Simulation summary

A freestanding 0.84-nm-thick (11-20)-oriented thin film of Pd2Al3 (space group P-3m1) (number of atomic layers: 4, T: 300 K, transport axis: [0001]) was studied in DFT (r2SCAN) (remark: not checked against measurements), where its conductance per unit width in the ballistic limit (Fermi energy shifted by -0.2 eV) equals 6.85 G₀/nm, its conductance per unit width in the ballistic limit (Fermi energy shifted by -0.1 eV) equals 6.57 G₀/nm, its conductance per unit width in the ballistic limit (Fermi energy shifted by +0.1 eV) equals 6.50 G₀/nm and its conductance per unit width in the ballistic limit (Fermi energy shifted by +0.2 eV) equals 6.19 G₀/nm.
A freestanding 0.42-nm-thick (10-10)-oriented thin film of Ni2Al3 (space group P-3m1) (conduction along [0001] at 300 K, 4 layers of atoms, each face ending in aluminum) was studied in RPBE on rescaled r2SCAN geometries (remark: not checked against measurements; very sensitive to the Fermi level), where its ballistic conductance per unit width equals 0.809 G₀/nm, its G_ballistic/A equals 0.148 ×10¹⁵ S/m², its bulk-normalized ballistic conductance per area equals 0.330 and its bulk-normalized conductivity (CRTA, same τ as bulk) equals 0.190.
Within RPBE on rescaled r2SCAN geometries, a freestanding 2.9-nm-thick (10-11)-oriented thin film of Ti (space group P6_3/mmc) (thickness 26 atomic layers, two Ti-terminated surfaces, each cut 0.37 Å above the underlying layer, T = 300 K, I ∥ [11-2-3]) (remark: not checked against measurements; functionals differ widely on its moments) is found to have a conductance per unit width in the ballistic limit (Fermi energy shifted by -0.2 eV) of 13.4 G₀/nm, a conductance per unit width in the ballistic limit (Fermi energy shifted by -0.1 eV) of 15.0 G₀/nm, a conductance per unit width in the ballistic limit (Fermi energy shifted by +0.1 eV) of 19.0 G₀/nm and a conductance per unit width in the ballistic limit (Fermi energy shifted by +0.2 eV) of 18.9 G₀/nm.
Within PBEsol + non-self-consistent spin-orbit coupling on rescaled r2SCAN geometries, a free-standing 3.01 nm thick (11-20) film of Os (space group P63/mmc) (22 atomic layers, 300 K, current along [0001]) (remark: not checked against measurements; functionals differ widely on its moments) is found to have a conductance per unit width in the ballistic limit (Fermi energy shifted by -0.2 eV) of 33.9 G₀/nm, a conductance per unit width in the ballistic limit (Fermi energy shifted by -0.1 eV) of 30.6 G₀/nm, a conductance per unit width in the ballistic limit (Fermi energy shifted by +0.1 eV) of 32.2 G₀/nm and a conductance per unit width in the ballistic limit (Fermi energy shifted by +0.2 eV) of 31.4 G₀/nm.
Within PBEsol on rescaled r2SCAN geometries, a free-standing 0.78 nm thick (101) film of Ta2Si (space group I4/mcm) (12 atomic layers, both faces Ta-terminated and cut 0.34 Å above the next Si layer, 300 K, current along [1-1-1]) (remark: not checked against measurements) is found to have a conductance per unit width in the ballistic limit (Fermi energy shifted by -0.2 eV) of 3.97 G₀/nm, a conductance per unit width in the ballistic limit (Fermi energy shifted by -0.1 eV) of 4.24 G₀/nm, a conductance per unit width in the ballistic limit (Fermi energy shifted by +0.1 eV) of 4.00 G₀/nm and a conductance per unit width in the ballistic limit (Fermi energy shifted by +0.2 eV) of 3.98 G₀/nm.
A freestanding 1.12-nm-thick (110)-oriented thin film of HfN (space group Fm-3m) (number of atomic layers: 7, T: 300 K, transport axis: [1-10]) was studied in DFT (r2SCAN) (remark: not checked against measurements; magnetic here, unlike the bulk, perhaps spuriously), where its conductance per unit width in the ballistic limit (Fermi energy shifted by -0.2 eV) equals 11.5 G₀/nm, its conductance per unit width in the ballistic limit (Fermi energy shifted by -0.1 eV) equals 11.8 G₀/nm, its conductance per unit width in the ballistic limit (Fermi energy shifted by +0.1 eV) equals 11.1 G₀/nm and its conductance per unit width in the ballistic limit (Fermi energy shifted by +0.2 eV) equals 11.1 G₀/nm.
Within DFT (r2SCAN), a freestanding 1.9-nm-thick (0001)-oriented thin film of VSi2 (space group P6_222) (number of atomic layers: 9, T: 300 K, transport axis: [11-20]) (remark: not checked against measurements; magnetic here, unlike the bulk, perhaps spuriously) is found to have a ballistic conductance per unit width of 6.48 G₀/nm, a G_ballistic/A of 0.265 ×10¹⁵ S/m², a bulk-normalized ballistic conductance per area of 0.649, a bulk-normalized conductivity (CRTA, same τ as bulk) of 0.721 and a G↑/(G↑ + G↓) in the ballistic limit (↑ = majority spin) of 45 %.
A free-standing 1.14 nm thick (110) film of WSi2 (space group I4/mmm) (5 atomic layers, with 5.6 F atoms/nm² adsorbed in an ordered layer on the top face, 300 K, current along [1-10]) was studied in DFT (r2SCAN) (remark: not checked against measurements; magnetic here, unlike the bulk, perhaps spuriously; functionals differ widely on its moments), where its conductance per unit width in the ballistic limit (Fermi energy shifted by -0.2 eV) equals 4.69 G₀/nm, its conductance per unit width in the ballistic limit (Fermi energy shifted by -0.1 eV) equals 6.25 G₀/nm, its conductance per unit width in the ballistic limit (Fermi energy shifted by +0.1 eV) equals 5.19 G₀/nm and its conductance per unit width in the ballistic limit (Fermi energy shifted by +0.2 eV) equals 5.23 G₀/nm.
Within PBEsol on rescaled r2SCAN geometries, a freestanding 2.97-nm-thick (111)-oriented thin film of OsSi (space group Pm-3m) (conduction along [1-21] at 300 K, 35 layers of atoms, each face ending in silicon) (remark: not checked against measurements) is found to have a ballistic conductance per unit width of 14.9 G₀/nm, a G_ballistic/A of 0.389 ×10¹⁵ S/m², a bulk-normalized ballistic conductance per area of 0.815 and a bulk-normalized conductivity (CRTA, same τ as bulk) of 0.556.
A freestanding 1.69-nm-thick (110)-oriented thin film of Al2Sc (space group Fd-3m) (conduction along [001] at 300 K, 13 layers of atoms, each face ending in aluminum) was studied in DFT (r2SCAN) (remark: not checked against measurements), where its conductance per unit width in the ballistic limit (Fermi energy shifted by -0.2 eV) equals 10.6 G₀/nm, its conductance per unit width in the ballistic limit (Fermi energy shifted by -0.1 eV) equals 8.82 G₀/nm, its conductance per unit width in the ballistic limit (Fermi energy shifted by +0.1 eV) equals 8.03 G₀/nm and its conductance per unit width in the ballistic limit (Fermi energy shifted by +0.2 eV) equals 8.32 G₀/nm.
A freestanding 0.42-nm-thick (110)-oriented thin film of PtAl2 (space group Fm-3m) (number of atomic layers: 2, T: 300 K, transport axis: [1-10]) was studied in DFT (r2SCAN) (remark: not checked against measurements), where its ballistic conductance per unit width equals 5.90 G₀/nm, its G_ballistic/A equals 1.10 ×10¹⁵ S/m², its bulk-normalized ballistic conductance per area equals 1.23 and its bulk-normalized conductivity (CRTA, same τ as bulk) equals 0.837.
Within DFT (r2SCAN), a freestanding 1.78-nm-thick (0001)-oriented thin film of Re (space group P6_3/mmc) (number of atomic layers: 8, T: 300 K, transport axis: [1-100]) (remark: not checked against measurements) is found to have a conductance per unit width in the ballistic limit (Fermi energy shifted by -0.2 eV) of 30.6 G₀/nm, a conductance per unit width in the ballistic limit (Fermi energy shifted by -0.1 eV) of 27.0 G₀/nm, a conductance per unit width in the ballistic limit (Fermi energy shifted by +0.1 eV) of 22.5 G₀/nm and a conductance per unit width in the ballistic limit (Fermi energy shifted by +0.2 eV) of 22.9 G₀/nm.
A freestanding 1.17-nm-thick (001)-oriented thin film of TaAs (space group I4_1md) (thickness: 8 atomic layers, termination: asymmetric (Ta on top), top-side adsorbate: ordered F at 8.4 atoms/nm², temperature: 300 K, transport axis: in-plane <100> with the higher conductance) was studied in PBEsol on rescaled r2SCAN geometries (remark: not checked against measurements), where its ballistic conductance per unit width equals 6.19 G₀/nm, its G_ballistic/A equals 0.412 ×10¹⁵ S/m², its bulk-normalized ballistic conductance per area equals 10.2 and its bulk-normalized conductivity (CRTA, same τ as bulk) equals 7.44.
A freestanding 0.73-nm-thick (001)-oriented thin film of HfSi2 (space group Cmcm) (number of atomic layers: 4, T: 300 K, transport axis: [100]) was studied in PBEsol + non-self-consistent spin-orbit coupling on rescaled r2SCAN geometries (remark: not checked against measurements), where its ballistic conductance per unit width equals 4.06 G₀/nm, its G_ballistic/A equals 0.434 ×10¹⁵ S/m², its bulk-normalized ballistic conductance per area equals 1.18 and its bulk-normalized conductivity (CRTA, same τ as bulk) equals 0.902.
Within RPBE on rescaled r2SCAN geometries, a free-standing 1.94 nm thick (100) film of IrSi (space group Pnma) (21 atomic layers, both faces Si-terminated and cut 1.00 Å above the next Ir layer, 300 K, current along [001]) (remark: not checked against measurements) is found to have a ballistic conductance per unit width of 9.35 G₀/nm, a G_ballistic/A of 0.370 ×10¹⁵ S/m², a bulk-normalized ballistic conductance per area of 1.14 and a bulk-normalized conductivity (CRTA, same τ as bulk) of 1.11.
Within DFT (r2SCAN), a freestanding 1.94-nm-thick (10-10)-oriented thin film of Al3Ir (space group P6_3/mmc) (conduction along [1-210] at 300 K, 16 layers of atoms, each face ending in aluminum) (remark: not checked against measurements; partly reconstructed from the ideal cut) is found to have a conductance per unit width in the ballistic limit (Fermi energy shifted by -0.2 eV) of 11.1 G₀/nm, a conductance per unit width in the ballistic limit (Fermi energy shifted by -0.1 eV) of 9.98 G₀/nm, a conductance per unit width in the ballistic limit (Fermi energy shifted by +0.1 eV) of 8.83 G₀/nm and a conductance per unit width in the ballistic limit (Fermi energy shifted by +0.2 eV) of 7.91 G₀/nm.
A freestanding 0.49-nm-thick (110)-oriented thin film of Ni (space group Fm-3m) (number of atomic layers: 4, T: 300 K, transport axis: [001]) was studied in DFT-PBEsol (remark: not checked against measurements), where its conductance per unit width in the ballistic limit (Fermi energy shifted by -0.2 eV) equals 8.88 G₀/nm, its conductance per unit width in the ballistic limit (Fermi energy shifted by -0.1 eV) equals 8.52 G₀/nm, its conductance per unit width in the ballistic limit (Fermi energy shifted by +0.1 eV) equals 9.67 G₀/nm and its conductance per unit width in the ballistic limit (Fermi energy shifted by +0.2 eV) equals 9.59 G₀/nm.
Within DFT (r2SCAN), a freestanding 0.68-nm-thick (112)-oriented thin film of NbAs (space group I4_1md) (6-atomic-layer slab with inequivalent surfaces, ordered F overlayer adsorbed on the Nb-terminated top at a coverage of 3.2 atoms nm⁻², current in the [1-10] direction at 300 K) (remark: not checked against measurements; magnetic here, unlike the bulk, perhaps spuriously; functionals differ widely on its moments; very sensitive to the Fermi level) is found to have a ballistic conductance per unit width of 0.770 G₀/nm, a G_ballistic/A of 0.0879 ×10¹⁵ S/m², a bulk-normalized ballistic conductance per area of 1.56, a bulk-normalized conductivity (CRTA, same τ as bulk) of 0.729 and a G↑/(G↑ + G↓) in the ballistic limit (↑ = majority spin) of 78 %.
A freestanding 0.62-nm-thick (010)-oriented thin film of TiSi2 (space group Fddd) (at 300 K with current in the [100] direction, ordered fluorine adatoms on the upper surface at 4.9 per nm², 9 atomic planes, both surfaces ending in silicon and cut 0.72 Å above the nearest underlying titanium plane, axes a, b, c in order of increasing length) was studied in PBEsol on rescaled r2SCAN geometries (remark: not checked against measurements), where its conductance per unit width in the ballistic limit (Fermi energy shifted by -0.2 eV) equals 2.92 G₀/nm, its conductance per unit width in the ballistic limit (Fermi energy shifted by -0.1 eV) equals 2.43 G₀/nm, its conductance per unit width in the ballistic limit (Fermi energy shifted by +0.1 eV) equals 2.89 G₀/nm and its conductance per unit width in the ballistic limit (Fermi energy shifted by +0.2 eV) equals 3.66 G₀/nm.
A freestanding 0.71-nm-thick (111)-oriented thin film of Ag (space group Fm-3m) (3 atomic layers thick, top surface covered by an ordered chlorine overlayer at 6.9 atoms nm⁻², T = 300 K, current ∥ [1-21]) was studied in RPBE on rescaled r2SCAN geometries (remark: not checked against measurements; the adsorbed atoms are so close that they probably repel and overlap), where its ballistic conductance per unit width equals 7.22 G₀/nm, its G_ballistic/A equals 0.768 ×10¹⁵ S/m², its bulk-normalized ballistic conductance per area equals 0.926, its bulk-normalized conductivity (CRTA, same τ as bulk) equals 0.620 and its ballistic conductance relative to the clean film along the same crystal direction equals 0.884.
A freestanding 0.68-nm-thick (111)-oriented thin film of Pt (space group Fm-3m) (3 atomic layers thick, top surface covered by an ordered oxygen overlayer at 7.5 atoms nm⁻², T = 300 K, current ∥ [1-21]) was studied in DFT-PBEsol (remark: not checked against measurements), where its ballistic conductance per unit width equals 8.80 G₀/nm, its G_ballistic/A equals 1.01 ×10¹⁵ S/m², its bulk-normalized ballistic conductance per area equals 0.464, its bulk-normalized conductivity (CRTA, same τ as bulk) equals 0.325 and its ballistic conductance relative to the clean film along the same crystal direction equals 0.556.
A freestanding 1.42-nm-thick (001)-oriented thin film of Os2Al3 (space group I4/mmm) (10-atomic-layer slab, both surfaces Al-terminated, unrelaxed spacing of 1.26 Å to the subsurface Os layer, T = 300 K, transport along [110]) was studied in PBEsol on rescaled r2SCAN geometries (remark: not checked against measurements), where its conductance per unit width in the ballistic limit (Fermi energy shifted by -0.2 eV) equals 12.7 G₀/nm, its conductance per unit width in the ballistic limit (Fermi energy shifted by -0.1 eV) equals 10.4 G₀/nm, its conductance per unit width in the ballistic limit (Fermi energy shifted by +0.1 eV) equals 8.47 G₀/nm and its conductance per unit width in the ballistic limit (Fermi energy shifted by +0.2 eV) equals 7.76 G₀/nm.
A freestanding 0.74-nm-thick (111)-oriented thin film of Mo3Si (space group Pm-3n) (conduction along [10-1] at 300 K, 11 layers of atoms, each face ending in silicon) was studied in PBEsol on rescaled r2SCAN geometries (remark: not checked against measurements), where its conductance per unit width in the ballistic limit (Fermi energy shifted by -0.2 eV) equals 3.81 G₀/nm, its conductance per unit width in the ballistic limit (Fermi energy shifted by -0.1 eV) equals 2.96 G₀/nm, its conductance per unit width in the ballistic limit (Fermi energy shifted by +0.1 eV) equals 2.10 G₀/nm and its conductance per unit width in the ballistic limit (Fermi energy shifted by +0.2 eV) equals 2.08 G₀/nm.
Within PBEsol + non-self-consistent spin-orbit coupling on rescaled r2SCAN geometries, a free-standing 3.06 nm thick (100) film of RuSi (space group Pm-3m) (21 atomic layers, both faces Si-terminated, 300 K, current along [011]) (remark: not checked against measurements) is found to have a ballistic conductance per unit width of 18.1 G₀/nm, a G_ballistic/A of 0.459 ×10¹⁵ S/m², a bulk-normalized ballistic conductance per area of 1.07 and a bulk-normalized conductivity (CRTA, same τ as bulk) of 0.669.